Computed values

r²SCAN gives the S(O) defect in monoclinic HfO2 (charge -1, at a 3-fold site of O, C1 symmetry) a mean distance from S to 2 Hf neighbours (for the defect's S) of 2.373 Å and a net spin moment of 1 μB.